Computed values

CoFe$_{4}$V (P4/mmm)
functional: r2SCAN meta-GGA
minimum anti-site pair energy: 0.08 eV

Pb$_{3}$Te$_{4}$ (R-3m)
functional: r²SCAN+rVV10
minimum anti-site pair energy: -0.33 eV

Ba3Mg4Sn4 (Immm)
functional: r2SCAN meta-GGA
minimum anti-site pair energy: 1.95 eV

chalcopyrite SnMgAs$_{2}$
functional: r2SCAN meta-GGA
minimum anti-site pair energy: 0.78 eV

Cu2GeS3 (Imm2)
functional: r2SCAN meta-GGA
minimum anti-site pair energy: 1.58 eV

Ti3B3N (Cmcm)
functional: r2SCAN meta-GGA
remark: another defect is cheaper
minimum anti-site pair energy: 9.20 eV

GaInZnO$_{4}$ (R3m)
functional: r2SCAN meta-GGA
minimum anti-site pair energy: -0.17 eV

ZnAs$_{2}$ (I4$_{1}$22), elements: metals
functional: r²SCAN+rVV10
minimum anti-site pair energy: 2.62 eV

AuK$_{2}$AsS$_{4}$ (P2$_{1}$/m)
functional: r²SCAN+rVV10
remark: another defect is cheaper
minimum anti-site pair energy: 1.52 eV

Mn$_{8}$Ge (Fmmm)
functional: r2SCAN meta-GGA
minimum anti-site pair energy: 0.25 eV

FeTa$_{8}$ (R-3), elements: metals
functional: r2SCAN meta-GGA
minimum anti-site pair energy: -0.28 eV

BaCuScS3 (Cmcm)
functional: r2SCAN meta-GGA
minimum anti-site pair energy: 2.34 eV